Simulation summary

compound & space group & case & method & remark & result & expt. \\
\hline
Nb2WMo3 & Cmm2 & - & PBE & - & longest W–X distance (X = first-shell neighbor) 3.245 angstrom & - \\
monoclinic ZrSnPt$_{2}$S$_{8}$ & C2/m & - & PET-OMat-S (machine-learned potential) & - & enthalpy of formation -0.6 eV/atom & - \\
hexagonal silica & P6$_{2}$22 & (10$\bar{1}$0) in-plane biaxial strain of +1.2% & PBEsol & - & computed band gap 5.4 eV & unstrained SiO2 (amorphous): band gap 8.9 eV (approximate) \\
orthorhombic sulfur & Pbam & pressure: 4.5 GPa & PW91 & doubtful: it includes the strain energy of another functional's geometry & H − H(P3221) 189.1 meV/atom & - \\